Calculated properties

gas-phase protolysis Ir(CH2CHCHCH2)Cp + HCl → Ir(CH2CHCHCH2)Cl + CpH by transition-state theory with Eckart tunneling on ωB97M-V//ωB97X-D3(BJ) (remark: this method missed its lab check on rates) -> log₁₀ reaction probability per collision (100 °C, high-pressure limit) -20.8, log₁₀ reaction probability per collision (200 °C, high-pressure limit) -17.2, log₁₀ reaction probability per collision (300 °C, high-pressure limit) -14.8, log₁₀ reaction probability per collision (400 °C, high-pressure limit) -13.1
MgSiO3 in the amorphous state, one Ar atom, at one cell's bottleneck, in a ring of 5 Mg, 2 Si and 7 O atoms, centred 1.27 Å from the nearest atom of the undisturbed glass, closest contact Ar to O 2.48 Å by transition-state theory on r2SCAN+rVV10 (remark: not checked against measurements; a learned potential made the glass; bonds of the glass change; uncertain by an order of magnitude or more; a real film may be far more permeable) -> cell-specific log10 permeability (mol/(m s Pa), dilute gas, T = 25 °C) -60.9, cell-specific log10 permeability (mol/(m s Pa), dilute gas, T = 200 °C) -43.7, cell-specific log10 permeability (mol/(m s Pa), dilute gas, T = 400 °C) -34.9, cell-specific log10 permeability (mol/(m s Pa), dilute gas, T = 900 °C) -26.1
wurtzite GaN [P63mc], H_i–O_N center, total magnetic moment 0 μB for q = +2 and 1 μB for q = +1, metastable configuration at q = +2 by DD-r2SCAN (remark: one charge is never the lowest (negative U); the pair isn't bound at some charges) -> (+1/+2) CTL above the VBM 3.09 eV, (+1/+2) CTL below the CBM 0.60 eV
Ruddlesden–Popper (RP) compound Ba4Zr3O10, (001) film, in-plane biaxial strain of -2%, space group No. 64 (Cmce), axes of the ideal parent RP cell, a ≤ b by DFT-PBEsol (remark: not checked against measurements; the Ruddlesden-Popper cell can't hold tilts that may lower it) -> a-axis lattice constant 4.099 angstrom, lattice constant b 4.099 angstrom, unit-cell edge length c 30.527 angstrom, V_cell/Z 256.42 Å3, mean bridging-anion bond angle between neighbouring octahedra 169.4 deg
single interstitial Pd atom in a-Ta40W35Si25, seeded in the largest open-volume sites and relaxed, site-averaged by PBEsol on r2SCAN geometries (remark: the same calculation in r2SCAN missed its lab check; a learned potential made the glass; other atoms move most in some hops; the glass settled further at some sites; single hops understate the barrier to diffusion) -> smallest single-jump activation barrier 1.34 eV, solution energy at the saddle point of the lowest-barrier hop, relative to bulk Pd 1.37 eV
diffusion of the pair of substitutional B and a vacancy on Si sites along the coincidence interface of C54 TiSi2(001) with Si-terminated 3C-SiC(111), 3:7 commensurate surface cells, twist angle 10.7°, in-plane strains of 1.6% and 1% in SiC, axes chosen so that a < b < c by RPBE (remark: the same calculation in r2SCAN missed its lab check; an idealized interface) -> E_segr vs the same defect in bulk TiSi2 (<0 = bound) -2.66 eV
hexagonal La2O3, Ge_La–Al_La center, lowest-energy configuration for each charge state by DFT-r2SCAN (remark: depends on the cell's size; not checked against measurements) -> lowest eigenvalue of the elastic dipole tensor in charge state -3, with the Fermi level at the VBM (positive for lattice expansion) 0.8 eV, intermediate principal value of the elastic dipole tensor (positive = expansive) for charge state -3, Fermi level at the VBM 11.5 eV, highest principal component of the elastic dipole tensor, P_max (charge state -3, Fermi level at the valence band maximum, positive for expansion of the host) 12.6 eV
HfO4Zr [P-1], Mn_i defect, atomically ordered alloy by DD-RSH-CAM (remark: a lower state may be missing; less sure for a partly filled d or f shell; this method missed its lab check) -> (-1/0) CTL above the VBM 5.86 eV, (-1/0) CTL below the CBM 0.67 eV